DFT results

B3LYP-D4/C-PCM with no outer waters predicts that [WOCl(OH)₂(H₂O)₂](aq) (distorted octahedral, S = 1/2) has an interatomic distance between bonded tungsten and chlorine atoms of 2.437 Å, a W–O bond length for the oxo ligand of 1.719 Å, a shortest W–OH bond length of 1.945 Å, a longest W–O(hydroxide) bond length of 1.954 Å, a shortest W–OH2 bond length of 2.190 Å and a longest W–O(H2O) bond of 2.371 Å.